Simulation summary

| compound | case | theory | remark | result |
|---|---|---|---|---|
| amorphous HfO₂ with 6.7 F atoms/nm² | O atom (bonded to H and O, and to Hf of the surface; donating an H bond to F; one of 2 alike) of intact adsorbed H2O2, coverage 0.84 per nm² | r²SCAN ΔSCF on r²SCAN+rVV10 geometries | not checked against measurements; one small patch, and a learned potential made the glass; the surface is metastable, as it has a lower form; a bond of the surface opens | O 1s CLS, initial-state component, relative to O bonded to H and O in H₂O₂(g) 2.18 eV |
| bare Ir(111) | C atom (bonded to 3 H and N) of intact adsorbed HNEtMe, coverage 0.98 per nm² | RPBE ΔSCF on r²SCAN+rVV10 geometries | its lab check passed, but had no case like this | C 1s binding energy (referenced to the Fermi level, calibrated to one measured line) 285.39 eV |